Simulation summary

r²SCAN predicts that HfGe3O8 [Cc, #9] has a ΔE vs. P2 order of 7.092 meV per atom.

DFT-LDA gives C4H2N4S4 [C2/c, #15] (at 6 GPa) (remark: doubtful) an electron effective mass m* of 1.59 m0.

r²SCAN predicts that B19 WIr [Pmma] (+2.4% uniaxial strain along [001], other dimensions held) has a DOS within ~0.2 eV of EF of 0.650 states/eV per atom, a strain energy of 15.61 meV per atom and a uniaxial stress (+ tensile, − compressive) of 13.39 GPa.

GGA-PBEsol predicts that Sc6CrIr5 [Immm] has a DOS within ~0.4 eV of EF of 0.519 states/eV per atom, a spin polarization around the Fermi energy of -28.82 % and a largest local magnetic moment (spin contribution) of 2.942 μ_B.

MACE-MPA-0 (machine-learned potential) predicts that TiAuIn2 [P4/mmm, #123] has a Voigt–Reuss–Hill shear modulus of 36.43 GPa, a Young's modulus E in the Hill approximation of 96.15 GPa, a stiffness matrix element C11 of 127.0 GPa, a stiffness matrix element C12 of 59.09 GPa, a stiffness matrix element C13 of 74.47 GPa and a stiffness matrix element C33 of 132.9 GPa.

HSE gives B4 zinc(II) oxide a theoretical Eg (direct) of 2.473 eV and a hole effective mass mh* harmonically averaged over directions of 0.721 m0. Measurements on it find a band gap of 3.2 eV (300 K) and a hole mass of 0.59 m_e (overall value).

HSE gives Fr2AsOF5 [I4mm, #107] (at 1.5 GPa) an electron effective mass m* of 0.57 m0.

BLYP gives Na4LiI5 [R-3m, #166] ((11-20) in-plane biaxial strain of -2%) a theoretical band gap of 3.98 eV.